DFT results

When harmunite (monocalcium ferrite) is calculated with hybrid HSE06, quasi-harmonic to first order, the HSE06 mean CLTE, 300 K to 1000 K is 12.33 ppm/°C, the HSE06 direction-averaged linear CTE at room temperature is 10.8 ppm/°C, the HSE06-calculated mean Grüneisen constant at room temperature is 1.84 and the isochoric temperature derivative of pressure at room temperature from the HSE06 hybrid functional is 5.67 MPa/K.